First-principles data

TlYO2Br2 (P21/m) / r2SCAN+rVV10 / net spin moment 0.0 μB per atom